crystal; space group; system; theory; remark; local magnetic moment of the Co defect atom, positive when parallel to the cell's total moment [μ_B]
MoSi2; I4/mmm; Co on Mo's site; RPBE; it's magnetic in only some functionals; 0.86
cubic copper; Fm-3m; substitutional Co dopant; RPBE; -; 1.54
cubic niobium; Im-3m; substitutional Co dopant; RPBE; it's magnetic in only some functionals; 0.00
Al3Sc; Pm-3m; Co on Al's site; RPBE; it's magnetic in only some functionals; 0.78
orthorhombic dinickel silicide; Pnma; Co incorporated on the Si sublattice; RPBE; -; 1.82
tetragonal titanium trialuminide; I4/mmm; Co incorporated on the Al sublattice, Wyckoff position 2b (Al), D0_22 phase; RPBE; -; 1.70
Au; Fm-3m; Co on Au's site; DFT (PBEsol); -; 1.78
cubic nickel monoaluminide; Pm-3m; Co incorporated on the Al sublattice; RPBE; -; 1.55
VSi2; P6222; Co on Si's site; DFT (PBEsol); it's magnetic in only some functionals; 0.00
cubic rhodium aluminide; Pm-3m; Co incorporated on the Rh sublattice; RPBE; it's magnetic in only some functionals; 0.00